Calculated properties

SnSb2S2Te2 in R3m, uniaxial strain ε = +0.8% along [1-100] | r2SCAN+rVV10 | lowest ω_opt(Γ) (< 0 if imaginary): 17.50 cm^-1